Computed values

a single Co adatom on Co(0001) with a quarter monolayer of I | RPBE (remark: the added element's arrangement is assumed) | shortest adatom–Co bond length at the global-minimum site: 2.30 angstrom | height above the topmost atom of the clean surface at the most stable adsorption site: -0.45 angstrom | Bader charge q in the most favorable site: 0.28 e | unsigned Hirshfeld spin moment of the adatom in its ground-state adsorption site: 1.93 μB